First-principles data

LAK predicts that Cd4Pd2GaAl (P-6m2) has a DOS within ~0.2 eV of E$_F$ of 0.212 states/eV per atom.
r2SCAN+SOC predicts that YPd$_2$Al (P6$_3$/mmc, hexagonal) (+2.25% shear, axes [11$\bar{2}$0] and [1$\bar{1}$00]) has a DOS within ~0.2 eV of E$_F$ of 0.549 states/eV per atom, an E$_{strain}$ of 0.885 meV atom⁻¹ and a σ$_{shear}$ of 0.732 GPa.
HSE06 predicts that Ba$_2$Rh$_2$Ga (R$\bar{3}$m, rhombohedral) has a DOS within ~0.2 eV of E$_F$ of 0.450 states/eV per atom.
WC predicts that La$_2$YO$_3$ (P$\bar{3}$m1, trigonal) has a DOS within ~0.2 eV of E$_F$ of 0.455 states/eV per atom.
optB88-vdW predicts that NiSn (P6$_3$/mmc, hexagonal) has a DOS within ~0.2 eV of E$_F$ of 0.553 states/eV per atom and a ⟨v$_F$⟩ of 6.807 10⁵ m/s.
HISS gives ZrTiSi (P$\bar{6}$2m, hexagonal) a DOS within ~0.2 eV of E$_F$ of 0.382 states/eV per atom.
r2SCAN gives ScPd$_2$Ag (P4/mmm, tetragonal) a DOS within ~0.2 eV of E$_F$ of 0.373 states/eV per atom, a ⟨v$_F$⟩ of 2.550 10⁵ m/s, a directionally averaged bare plasma frequency of 2.607 eV, an ω$_p$ (basal plane) of 2.718 eV, a bare c-axis plasma frequency ω$_p$,c of 2.368 eV and a directionally averaged resistivity–mean free path product of 43.73 10⁻¹⁶ Ω m².
optB88-vdW predicts that CaGe2Ir2 (I4/mmm) has a DOS within ~0.2 eV of E$_F$ of 0.682 states/eV per atom.
HSE06 gives Ba2CoSi (R3m) a DOS within ~0.2 eV of E$_F$ of 0.881 states/eV per atom and a ⟨v$_F$⟩ of 2.599 10⁵ m/s.
r2SCAN predicts that ScAgCd$_2$ (Fm$\bar{3}$m, cubic) (with the lattice vectors of ScAgZn$_2$) has a DOS within ~0.2 eV of E$_F$ of 0.336 states/eV per atom and a ⟨v$_F$⟩ of 6.376 10⁵ m/s.
r2SCAN predicts that In$_4$BiSb$_2$Se (I$\bar{4}$2m, tetragonal) ((100) plane strained biaxially by +2%) has a DOS within ~0.2 eV of E$_F$ of 0.258 states/eV per atom, an E$_{strain}$ of 3.634 meV atom⁻¹ and an average in-plane stress (tensile positive) of 0.798 GPa.
OFR2 predicts that Ca$_2$IrSi (Amm2, orthorhombic) has a DOS within ~0.2 eV of E$_F$ of 0.504 states/eV per atom and a ⟨v$_F$⟩ of 3.959 10⁵ m/s.